First-principles data

[RPBE on rescaled r²SCAN geometries] Nb4N3 (space group I4/mmm), F in an interstitial position, additional low-energy F_i geometry, neighbours Nb ×6 and N ×12, nearest pristine-lattice Nb site at 2.07 Å (remark: not checked against measurements; the lowest interstitial has a host atom off its site, which may take a high barrier to reach): relative energy (above r2SCAN's most stable site, which has F next to 6 Nb and 6 N, host N displaced off the lattice sites; without zero-point energy) = 0.26 eV
[r²SCAN on r²SCAN+rVV10 geometries] half-monolayer (2×1) phase of O in triply coordinated sites on Mo(110), Cl atom (bonded to Hf, and to Mo of the surface) of intact adsorbed HfCp2Cl2, 0.89 nm⁻² coverage: Bader charge of Cl (ground state) = -0.65 e, Bader charge of Cl (with the core hole, counting its charge) = -0.04 e, adsorbate's gain of Bader electrons with the core hole (which overstates the charge transfer) = 0.45
[HSE06 on r²SCAN geometries] amorphous In-Ga-Zn oxide (In:Ga:Zn = 3:2:1), O atom (bonded to 1 In and 2 Ga; 2.62 Å from the defect) at an O vacancy holding one H (charge +1; as H on metal; the missing O was bonded to 3 In and 1 Ga; nearest metals In at 2.1 Å, In at 2.3 Å, In at 2.3 Å, Ga at 2.4 Å and Ga at 3.7 Å) (remark: such values missed their lab check; a learned potential made the glass): quadrupole coupling C_Q of ¹⁷O = 5.29 MHz
[HSE06 ΔSCF on r²SCAN+rVV10 geometries] hydroxylated hexagonal La2O3(0001) (10.0 OH/nm²), Cl atom (in Cl4Ta; bonded to Ta; one of 4 alike) of the adsorbed product of the step O-H* + TaCl5 → O-TaCl4* + HCl, 0.83 nm⁻² coverage (remark: its lab check passed, but had no case like this; one of several forms of this termination; the surface is metastable, as it has a lower form; the product may have lower forms; a little less sure, as it converged slowly): core-level Cl 2p3/2 binding energy (from the vacuum level of the adsorbate-free surface, calibrated to one measured line) = 203.77 eV
[GGA-PBEsol] a single Al adatom on Rh(111) under 1.5% of biaxial tension (remark: the same calculation in r2SCAN+rVV10 missed its lab check on metal adatoms): adsorption energy from the free atom (negative if bound) = -4.855 eV
[PBEsol ΔSCF on r²SCAN+rVV10 geometries] (111) facet of In2O3 in the bixbyite structure, hydroxylated to 3.4 bridging OH per nm², C atom (in C12H33HfN4; bonded to 2 H, N and C; C-N 1.46 Å, C-C 1.52 Å; one of 2 alike) of reacted Hf(NEtMe)4 (turned into C12H33HfN4 (with H from the slab, on O)), 0.56 nm⁻² coverage (remark: its lab check passed, but had no case like this; other products may be lower): core-level C 1s binding energy (from the vacuum level of the adsorbate-free surface, calibrated to one measured line) = 289.95 eV
[transition-state theory on HSE06-D3(BJ)//r²SCAN+rVV10] chlorine-terminated m-HfO2(-111) with a Cl surface density of 9.2 nm⁻², ligand transfer Cl* + Hdmae → dmae* + HCl (dmae = 2-dimethylaminoethoxide), which hands dmae to a top Hf atom (originally bonded to 4 O and 3 Cl), in-plane supercell area: 1.31 nm2 (remark: r2SCAN+rVV10 missed its lab check on barriers; a lower path may exist; includes the strain of a crowded layer): log10 of the rate of crossing the barrier in s⁻¹ (from the gas at 1 Torr, per free site, 150 °C) = -7.5, log10 of the rate of crossing the barrier in s⁻¹ (from the gas at 1 Torr, per free site, 250 °C) = -6.2, log10 of the rate of crossing the barrier in s⁻¹ (from the gas at 1 Torr, per free site, 350 °C) = -5.2, log10 of the rate constant of crossing the barrier in s⁻¹ (from the adsorbed state, 150 °C) = -2.0, log10 of the rate constant of crossing the barrier in s⁻¹ (from the adsorbed state, 250 °C) = 0.8, log10 of the rate constant of crossing the barrier in s⁻¹ (from the adsorbed state, 350 °C) = 2.8
[transition-state theory on RPBE//r²SCAN+rVV10] hydroxylated rutile SnO2(110) with 4.7 terminal and 4.7 bridging OH groups per nm², reaction O-H* + SnCl2 → O-SnCl* + HCl (first ligand exchange), 1.29 nm² simulation cell (remark: r2SCAN+rVV10 missed its lab check on barriers; a lower path may exist; other bonds change too; sensitive to the slab's thickness): log10 of the rate constant of crossing the barrier in s⁻¹ (from the adsorbed state, 100 °C) = 1.2, log10 of the rate constant of crossing the barrier in s⁻¹ (from the adsorbed state, 200 °C) = 3.7, log10 of the rate constant of crossing the barrier in s⁻¹ (from the adsorbed state, 300 °C) = 5.3, log10 of the rate constant of crossing the barrier in s⁻¹ (from the adsorbed state, 400 °C) = 6.4
[HSE] diamond-cubic Ge (space group Fd-3m), C on Ge's site next to N on Ge's site, at the measured lattice, charge 0, spin 1/2, about C3v symmetry, nucleus: Ge with 1 C at 1.99 Å and 3 Ge at 2.47 to 2.50 Å, 1.99 Å from the atom with the most spin, mean of 3 alike (remark: the isotropic part lacks core polarization): principal ⁷³Ge hyperfine value (smallest in size) = 12.2 MHz, principal ⁷³Ge hyperfine value (middle in size) = 13.5 MHz, principal ⁷³Ge hyperfine value (largest in size) = 14.0 MHz
[HISS] AlN, Al-site Li, spin magnetic moments of 3 and 2 μB in charge states +1 and 0, respectively, metastable in charge state 0 (remark: the spin is unsure; such values missed their lab check): vertical emission energy if radiative (electron capture at charge +1) = 4.67 eV, vertical photoionization energy (electron release from charge 0) = 6.59 eV, vertical photoionization energy (hole release from charge +1) = 1.94 eV
[HSE06 on r²SCAN geometries] melt-quenched amorphous InGaZnO4 (quench rate 270 K/ps), O atom (bonded to 1 In, 2 Ga and 1 Zn; 2.83 Å from the defect) at an O vacancy with one H 3.6 Å away (charge -1; as H on metal; the missing O was bonded to 2 In and 1 Ga; the metals nearest to the vacant site are Zn at 1.5 Å, In at 1.9 Å, Zn at 2.1 Å, Zn at 2.6 Å and Ga at 3.0 Å) (remark: such values missed their lab check; a learned potential made the glass; metals trap two of the electrons, and in HSE06 such forms are almost never as stable as charge +1; includes a lasting rearrangement of the glass): quadrupole coupling C_Q of ¹⁷O = -3.23 MHz
[ωB97M-V/C-PCM//B3LYP-D4] H3PO4-promoted Si–N hydrolysis of the silicon nitride model cluster SiF3-NHSi(OH)3 in water, 3 additional explicit water molecules, 1 M etchant, associative pathway, not the lowest path found (remark: this method missed its lab check; ωB97M-V's Si-N barriers are far below those from measured etch rates): Gibbs energy barrier at 25 °C (largest rise from the reactants or any minimum reached first) = 60.9 kJ/mol
[HSE06 on r²SCAN geometries] amorphous In-Ga oxide (In:Ga = 1:2), Ga atom (bonded to 4 O; 2.79 Å from the defect) at an O vacancy (charge 0; the missing O was bonded to 3 Ga; nearest metals Ga at 1.5 Å, In at 2.2 Å, Ga at 2.8 Å, Ga at 2.9 Å and Ga at 3.4 Å) (remark: such values missed their lab check; a learned potential made the glass): quadrupole coupling C_Q of ⁷¹Ga = 13.7 MHz
[PBEsol on HSE06 geometries] GaAs, antisite Ga on the As sublattice paired with As-site S, charge 0, spin 1/2, about C1 symmetry, nucleus: S with 4 Ga at 2.43 to 2.52 Å, part of the defect, 4.06 Å from the atom with the most spin (remark: sensitive to the k-mesh): quadrupole coupling eQVzz/h of ³³S = 4.70 MHz, net spin on the atom (in its Voronoi cell) = 0.001 electrons
[r²SCAN] HfZrO4 (space group Pc), Hf-site Al paired with Hf-site W, polar orthorhombic phase, Hf and Zr in alternate (001) planes, charge +1, atom: W with 7 O at 1.84 to 2.24 Å, part of the defect: Bader charge of W (ground state) = 3.06 e
[RPBE//rev-vdW-DF2] SiCl3CH2CHCH2* dissociation to CH2CHCH2* and SiCl3* on the mixed Ni/Si termination of NiSi(010) (b < a < c setting) (remark: not checked against measurements): reaction energy (each species adsorbed separately) = 0.01 eV